Computed values

According to DFT-r2SCAN, ZnCu₂Pd₅Y₂ [P4/mbm] has an electric field gradient Vzz at Zn of -2.12 ×10²¹ V/m², a Zn quadrupolar asymmetry parameter ηQ of 0.00, a Zn quadrupolar coupling constant CQ (absolute value) of 6.25 MHz and a highest nuclear quadrupole resonance frequency of zinc of 1.87 MHz.
At the DFT-r2SCAN level, MoWNb [I4mm] shows an electric field gradient Vzz at Mo of 0.29 ×10²¹ V/m², a Mo quadrupolar asymmetry parameter ηQ of 0.00, a Mo quadrupolar coupling constant CQ (absolute value) of 0.156 MHz and a highest nuclear quadrupole resonance frequency of molybdenum of 0.047 MHz.
According to DFT-r2SCAN, Al₅Co₆V [Cmmm] has an electric field gradient Vzz at V of -0.28 ×10²¹ V/m², a V quadrupolar asymmetry parameter ηQ of 0.84, a V quadrupolar coupling constant CQ (absolute value) of 0.355 MHz and a highest nuclear quadrupole resonance frequency of vanadium of 0.070 MHz.
At the DFT-r2SCAN level, ZrTiN [Pmmn] shows an electric field gradient Vzz at Zr of 6.53 ×10²¹ V/m², a Zr quadrupolar asymmetry parameter ηQ of 0.34, a Zr quadrupolar coupling constant CQ (absolute value) of 27.8 MHz, a highest nuclear quadrupole resonance frequency of zirconium of 8.15 MHz, an electric field gradient Vzz at Ti of -4.73 ×10²¹ V/m² and a Ti quadrupolar asymmetry parameter ηQ of 0.19.